Calculated properties

According to r²SCAN molecular dynamics, the recoil ejection of H from the surface of α-cristobalite SiO2(101) with 4.9 Si-CH3 per nm² (one trajectory with 5.198 eV imparted along the outward normal to the topmost atom, H, held to the surface by 1 H-C bond, 1.63 nm² surface cell at 0 K) has a peak restoring force on H of 4.26 eV/Å, an upward shift of the hydrogen atom where the force is largest of 0.62 Å, an emission angle with respect to the normal at the moment the hydrogen escapes the surface of 57 °, an in-plane kinetic energy of H on leaving the surface of 0.15 eV, a kinetic energy of the substrate when H clears the surface of 0.13 eV and a displacement of the most displaced slab atom as the hydrogen atom clears the surface of 1.13 Å.